The (110) surface of Ge3C2 (Imm2) (8.1 Å film) was studied in PBEsol, where its ionization potential (IP) equals 4.6 eV.

Mn2NiPd (P4/mmm) was studied in PBEsol, where its DOS within ~0.4 eV of EF equals 0.652 states/eV per atom, its spin polarisation near the Fermi level equals -36.04 %, its maximum local spin moment equals 3.656 μ_B, its magneto-crystalline anisotropy energy per atom (positive values indicate an easy axis) equals -0.003 meV per atom, its magnetocrystalline anisotropy energy per unit volume (positive values favor an easy axis) equals -0.036 MJ/m³ and its orbital magnetic moment μL of the most magnetic species equals 0.011 μ_B.

Ir6Zn3Al2Ga (Cmmm) was studied in PBEsol, where its polycrystalline longitudinal sound velocity equals 5.110 km/s, its polycrystalline transverse sound velocity equals 2.756 km/s and its θD from elastic constants equals 385.6 K.

Within SCAN+rVV10, the YB6(110) surface (Pm-3m) (slab thickness = 14.4 Å) is found to have a work function of 5.2 eV. Measurements on YB6 (Pm-3m) find a work function of 2.22 eV (extrapolated to 0 K; increases linearly with temperature, thermionic emission).

A neutral Sc vacancy (V_Sc) in YScO2 (R-3m) (28-atom supercell, elemental reference states) was studied in LDA (remark: doubtful: it includes the strain energy of another functional's geometry), where its defect formation energy equals 3.0 eV.

A neutral In-on-As antisite (In_As) in In2Ga2AsSb3 (Amm2) (32 atoms per supercell) was studied in HSE06, where its calculated gap between the highest occupied and lowest unoccupied levels equals 0.000 eV.

ZrTaW2C4 (P21/m) was studied in HSE06 (remark: doubtful: it includes the strain energy of another functional's geometry), where its E_form equals -0.4 eV per atom.

Within HSE06, the BeZnTe2(110) surface (I-42d) (slab thickness = 10.3 Å) is found to have a calculated minimum direct band gap of 2.898 eV.